DFT results

Within GAM, a neutral Ni-on-Sb antisite defect (Ni_Sb) (4-fold site) in tetragonal La2IrNi4Sb3 (space group P-4m2, tetragonal) (30-atom simulation cell, with respect to the elemental phases) (remark: doubtful: it includes the strain energy of another functional's geometry) is found to have an energy of formation of 1.6 eV. Within MS-B86bl, a neutral O vacancy (next to 4 Cr) in MgCr2O4 (space group Cmcm) (42-atom cell, from the pure elements) (remark: not the ground state; doubtful: it includes the strain energy of another functional's geometry) is found to have an energy of formation of 4.8 eV. Within HSE06 hybrid DFT, a neutral missing Ir atom (v_Ir) in tetragonal SrMg2Ir4Si4 (space group I-42m, tetragonal) (33-atom simulation cell, with respect to the elemental phases) (remark: doubtful: it includes the strain energy of another functional's geometry) is found to have an energy of formation of 2.6 eV. Within r2SCAN+D3(BJ), a neutral missing P atom (v_P) (site 6 of 8) in rhombohedral ordered In0.375Al0.625P (space group R3m, rhombohedral) (48-atom simulation cell, with respect to the elemental phases) (remark: doubtful: it includes the strain energy of another functional's geometry) is found to have an energy of formation of 4.9 eV. A neutral Ca vacancy in CaMg2Pt (space group Pnma) (32-atom cell, from the pure elements) was studied in mBEEF (remark: doubtful: it includes the strain energy of another functional's geometry), where its energy of formation equals 2.2 eV. Within GGA-PBEsol, a neutral Ni vacancy (site 2 of 3) in Fe2CoNi5 (space group Pbam) (32-atom cell, from the pure elements) is found to have an energy of formation of 2.1 eV. Within r2SCAN meta-GGA, a neutral missing Pd atom (v_Pd) (site 1 of 3) in orthorhombic ordered LaPd2Ga0.5Al1.5 (space group C222, orthorhombic) (30-atom simulation cell, with respect to the elemental phases) is found to have an energy of formation of 1.8 eV. Within GGA-PBEsol, a neutral missing In atom (v_In) (next to 4 As) in tetragonal AgIn3As2S2 (space group P-4m2, tetragonal) (32-atom simulation cell, with respect to the elemental phases) (remark: doubtful) is found to have an energy of formation of 2.9 eV. Within r2SCAN+rVV10, a neutral Rh-on-Sn antisite defect (Rh_Sn) in tetragonal CrRh2Sn (space group I4/mmm, tetragonal) (32-atom simulation cell, with respect to the elemental phases) (remark: doubtful: it includes the strain energy of another functional's geometry) is found to have an energy of formation of 2.2 eV. Within r2SCAN meta-GGA, a neutral missing Sc atom (v_Sc) (11-fold site) in rhombohedral Sc4Ir2Pt (space group R-3m, rhombohedral) (28-atom simulation cell, with respect to the elemental phases) is found to have an energy of formation of 3.2 eV. Within PET-MAD-S 1.6 (machine-learned potential), a neutral Sb vacancy in Au2GeSb (space group R-3m) (28-atom cell, from the pure elements) (remark: doubtful: the cell's symmetry or starting geometry may have kept it from a lower structure) is found to have an energy of formation of 0.2 eV. Neutral interstitial Te (Te_i) in triclinic TiMo3S6Te2 (space group P1, triclinic) (24-atom simulation cell, with respect to the elemental phases) was studied in PET-OMat-S (machine-learned potential) (remark: doubtful: it includes the strain energy of another functional's geometry), where its energy of formation equals 3.0 eV. Within PBEsol+D3(BJ), a neutral missing Sb atom (v_Sb) (site 4 of 4) in monoclinic Al6NAsSb4 (space group C2, monoclinic) (36-atom simulation cell, with respect to the elemental phases) (remark: doubtful: it includes the strain energy of another functional's geometry) is found to have an energy of formation of 2.5 eV. Within r2SCAN+D3(BJ), a neutral missing Br atom (v_Br) in monoclinic TaOCl2Br (space group C2/m, monoclinic) (30-atom simulation cell, with respect to the elemental phases) is found to have an energy of formation of 2.6 eV. Within GGA-PBEsol, a neutral missing Ta atom (v_Ta) (next to 1 Pd and 13 Ta) in tetragonal Ta2Pd (space group P4/nmm, tetragonal) (24-atom cell, Ta-rich growth conditions) is found to have an energy of formation of 3.5 eV. A neutral missing In atom (v_In) in tetragonal Pd9AuIn2 (space group P4/mmm, tetragonal) (24-atom simulation cell, with respect to the elemental phases) was studied in PET-OMAD-S (machine-learned potential), where its energy of formation equals 3.6 eV. A neutral Ge-on-Ir antisite defect (Ge_Ir) in trigonal Sc3Ir3BGe2 (space group P31m, trigonal) (27-atom simulation cell, with respect to the elemental phases) was studied in r2SCAN meta-GGA, where its energy of formation equals 1.6 eV. A neutral Sn-on-Ge antisite defect (Sn_Ge) (site 1 of 3) in monoclinic SnGe4O9 (space group C2, monoclinic) (28-atom simulation cell, with respect to the elemental phases) was studied in SCAN+rVV10 (remark: doubtful: it includes the strain energy of another functional's geometry), where its energy of formation equals 0.4 eV. A neutral B interstitial in BaPtCu (space group P-6m2) (24-atom cell, from the pure elements) was studied in PET-OMAD-S (machine-learned potential), where its energy of formation equals 1.3 eV. Within DFT-LDA, a neutral missing Al atom (v_Al) (site 1 of 3) in monoclinic Al6PAs5 (space group C2, monoclinic) (48-atom simulation cell, with respect to the elemental phases) (remark: doubtful: it includes the strain energy of another functional's geometry) is found to have an energy of formation of 4.8 eV. Within GGA-PBEsol, a neutral Te-on-Bi antisite defect (Te_Bi) in trigonal Pt2BiTe3 (space group P-3m1, trigonal) (36-atom simulation cell, with respect to the elemental phases) is found to have an energy of formation of -0.3 eV. Within r2SCAN+SOC, a neutral missing Ba atom (v_Ba) in tetragonal BaPd4SnP2 (space group P4/mmm, tetragonal) (32-atom simulation cell, with respect to the elemental phases) (remark: doubtful: it includes the strain energy of another functional's geometry) is found to have an energy of formation of 3.8 eV. A neutral missing In atom (v_In) (site 4 of 6) in monoclinic ordered In0.75Ga0.125Al0.125N (space group Cm, monoclinic) (32-atom simulation cell, with respect to the elemental phases) was studied in HSE06 hybrid DFT (remark: doubtful: it includes the strain energy of another functional's geometry), where its energy of formation equals 6.3 eV. A neutral missing S atom (v_S) (site 2 of 6) in trigonal Hg5ZnS6 (space group P3m1, trigonal) (36-atom simulation cell, with respect to the elemental phases) was studied in GGA-PBEsol, where its energy of formation equals 1.4 eV.